First-principles data

At the rev-vdW-DF2 level, decomposition of adsorbed Mo(CO)₆ to adsorbed Mo(CO)₅ and adsorbed CO on Mo(321) with 10.8 preadsorbed H atoms per nm² (slab cell with a surface area of 1.67 nm²) (remark: this method missed its lab check on clean surfaces' barriers; it may split as it lands; the saddle has no imaginary mode on a rigid slab) shows an activation barrier from the adsorbed reactant of 0.06 eV.